Simulation summary

Formula  Space group  Case  Functional  Average nearest-neighbor distance ⟨d_NN⟩ [angstrom]  Film thickness (nucleus to nucleus) [angstrom]  Closest atom–atom distance [angstrom]
CsICl2  R-3m  (10-10) face, 7.2 Å thick film  r²SCAN  2.797  5.535  2.471